Simulation summary

PBEsol predicts that zinc incorporated on the aluminum sublattice (Zn_Al) in calcium titanate-type MgAl2O4 (1 in every 20 substituted) has a net spin magnetic moment per cell of 0.999 μ_B and a highest spin moment of any atom of 0.233 μ_B.